At the HSE06 level, the (110) surface of Ta3Au (space group P4/mmm) (4.8 Å film) shows a calculated bandgap of 0.0 eV. Experiment gives bulk Ta3Au (A15, Pm-3n) a band gap of 0 eV (a metal, no gap).
According to PBEsol, neutral Nb_Si in Fe4Nb5Si4 (space group I4/m) (26 atoms per supercell, pure elements as reference) has an E_form of 4.4 eV.
According to r2SCAN, the (001) face of Nb2Ru (space group I4/mmm) (4.8 Å thick film) has a work function Φ of 3.6 eV.
According to PBEsol, Al4As4SeZn (space group R3m) has a volume per atom of 23 Å3/atom.
According to Stillinger-Weber (force field), CdHg3S2Te3Zn (space group Pm) has a G_VRH of 17.83 GPa, an aggregate Young's modulus Y (VRH) of 47.98 GPa, an ω_max(Γ) of the simulation cell of 407.3 cm⁻¹, an excess enthalpy over a mechanical mixture of R3m Cd2Hg3S2Te3 and R3m Zn2Hg3S2Te3 of 2.962 meV per atom, a Poisson's ratio (Hill) of 0.345 and a polycrystalline longitudinal elastic wave velocity vl of 3.259 km/s.
According to HSE06, a sheet of Sn2NiF6 has an ionization energy of 7.8 eV.
According to r2SCAN, Cd2HgC3N6 (space group C2/m) (remark: doubtful: the cell and its end members may not have kept one structure) has an excess enthalpy over a mechanical mixture of R-3m CdCN2 and R-3m HgCN2 of -0.654 meV per atom.
According to r2SCAN+D3(BJ)-ATM, Ag2GeSSe2 (space group Cmc21) has a volume per atom of 24 Å3/atom.
According to r2SCAN, neutral V_Cu (site 3 of 3) in Cu6Pt (space group I4/mmm) (calculated in a cell of 35 atoms) has an electronic DOS in a window of about ±0.4 eV centered on the Fermi energy of 0.365 states/eV per atom.
According to r2SCAN+SOC, the (001) surface of BaPt4Si4 (space group I4/m) (4.6 Å film) has a work function Φ of 4.9 eV.
At the MS-PBEl level, SrPdSi3 (space group Fmm2) shows an electronic DOS in a window of about ±0.4 eV centered on the Fermi energy of 0.308 states/eV per atom.
At the HSE06 level, Se substituting for As in Al3N2As (space group I-4m2) (under -0.75% of biaxial strain in the (001) plane (on the ordered crystal's own axes), 11.1% Se) shows an electronic DOS in a window of about ±0.4 eV centered on the Fermi energy of 0.071 states/eV per atom.